Computed values

* monoclinic RuO4 (ruthenium(VIII) oxide) [C2/c], -2% (001) biaxial strain: rev-vdW-DF2 energy relative to the unstrained cell 1.776 meV/atom, mean in-plane stress, positive in tension -0.665 GPa
* B19 TiAu martensite, uniaxially strained by -0.75% along [010]: EAM (force field) energy relative to the unstrained cell 0.200 meV/atom, uniaxial stress, positive in tension -0.603 GPa
* rhombohedral CaS2C2O6F6 [R-3], -2.4% (0001) biaxial strain: r²SCAN+D3(BJ) (remark: doubtful: the pseudopotential, basis or grid may have caused an error) energy relative to the unstrained cell 1.805 meV/atom, mean in-plane stress, positive in tension -0.297 GPa
* orthorhombic In4NAs3 [Pmm2], (001) in-plane biaxial strain of +1.5%, no out-of-plane cell relaxation: SevenNet-0 (machine-learned potential) energy relative to the unstrained cell 3.836 meV/atom, mean in-plane stress, positive in tension 1.547 GPa
* monoclinic In5GaAs2Sb4 [Pm], uniaxially strained by -0.5% along [010]: PET-OMAD-S (machine-learned potential) energy relative to the unstrained cell 0.051 meV/atom, uniaxial stress, positive in tension -0.150 GPa
* NiPtAl2 [P4/mmm], +4.5% shear strain between [100] and [001]: PET-OMat-S (machine-learned potential) energy relative to the unstrained cell 7.964 meV/atom, shear stress 4.196 GPa
* PdAgCuO4 [Imma], -0.5% biaxial strain in the (001) plane: MACE-MPA-0 (machine-learned potential) energy relative to the unstrained cell 0.187 meV/atom, mean in-plane stress, positive in tension -0.484 GPa
* stannite-type Cu2CdSnTe4, uniaxially strained by +1% along [110]: GGA-PBEsol energy relative to the unstrained cell 0.468 meV/atom, uniaxial stress, positive in tension 0.554 GPa